| compound | symmetry | system | theory | remark | γ_surf [J/m^2] |
|---|---|---|---|---|---|
| Pt5Ag4 | I4/mmm | (100) surface, 8.5 Å film | r2SCAN+SOC | - | 1.8 |
| SrLaCu2Sb2 | P-3m1 | (11-20) surface, 6.6 Å film | SG4 | doubtful: it includes the strain energy of another functional's geometry | 1.1 |
| Pt2Ag | P-3m1 | (11-20) surface, 12.4 Å film | EAM (force field) | - | 2.0 |
| MgNiP | P4/nmm | (100) surface, 11.3 Å film | r2SCAN+rVV10 | - | 1.4 |
| Nb3Al2 | P4/mbm | (100) surface, 17.4 Å film | r2SCAN | - | 2.6 |
| Sc3AsTe3 | P21/m | (010) surface, 3.9 Å film | LDA | doubtful: it includes the strain energy of another functional's geometry | 0.8 |
| Sc3NiZn2 | Cmmm | (010) surface, 20.6 Å film | MACE-MPA-0 (machine-learned potential) | - | 1.2 |
| Mg2Au3Ag4 | C2/m | (001) surface, 8.1 Å film | PET-OMat-S (machine-learned potential) | - | 0.9 |
| Mg2Ga | P63/mmc | (0001) surface, 14.4 Å film | PBEsol | - | 0.6 |
| CaScSe2 | P4/nmm | (100) surface, 7.9 Å film | PBEsol | - | 0.8 |
| Mg4Cu2Zn | R-3m | (0001) surface, 21.1 Å film | PET-OMAD-S (machine-learned potential) | - | 0.8 |
| Nb5Ir4Rh | P4/mmm | (101) surface, 8.4 Å film | PBEsol | - | 3.0 |